We ran PET-OMat-S+D3(BJ) (machine-learned potential) on CsRbSn2Br6 (P4/mmm, No. 123) ((100) biaxial strain, ε = +3%) and found that its E_strain is 10.99 meV/atom and its average in-plane normal stress (+ tensile, − compressive) is 1.385 GPa.
When VFe3N (P4/mmm, No. 123) ((110) biaxial strain, ε∥ = -1.5%, ε⊥ = 0) is calculated with MACE-MPA-0 (machine-learned potential), the E_strain is 8.273 meV/atom and the average in-plane normal stress (+ tensile, − compressive) is -8.446 GPa.
We ran RPBE on hcp Fe (+3.38% [1-100]/[11-20] shear strain) and found that its D(E) averaged from about 0.2 eV below to about 0.2 eV above EF is 1.327 states/eV per atom, its ⟨vF⟩ is 3.432 10⁵ m/s, its E_strain is 6.437 meV/atom and its shear stress τ is 5.767 GPa.
When ReC2 (P63/mmc, No. 194) is calculated with SCAN (remark: doubtful: it includes the strain energy of another functional's geometry), the ΔEf is 1.46 eV per atom.
We ran mBJ on ScGa2BN4 (Pm) and found that its CBM effective mass is 0.46 mₑ.
We ran RPBE on Cu3Sn (P-6m2, No. 187) and found that its ΔEf is 0.30 eV per atom. In the lab, Cu3Sn (ε) shows a formation enthalpy of -30 kJ/mol.
We ran PBE on ordered Co2Si0.75Ge0.25 (Pm, No. 6) ((001) biaxial strain, ε = +0.5%) and found that its D(E) averaged from about 0.4 eV below to about 0.4 eV above EF is 0.981 states/eV per atom, its spin polarization P close to the Fermi level is -15.07 %, its highest spin magnetic moment among all atomic sites is 0.597 μB, its E_strain is 0.565 meV/atom and its average in-plane normal stress (+ tensile, − compressive) is 1.587 GPa.
When rhombohedral LaAlO3 ((0001) biaxial strain, ε = +2%) is calculated with LDA, the lowest optical phonon frequency at Γ (imaginary shown as negative) is 73.18 cm⁻¹.